First-principles data

| formula | space group | method | remark | result |
|---|---|---|---|---|
| XeC2O4F2 | No. 12 | HSE06+D3(BJ) | - | volume 18.2 Å³/atom |
| Sn7STe6 | No. 12 | MS0 | doubtful: it includes the strain energy of another functional's geometry | formation energy -0.24 eV/atom |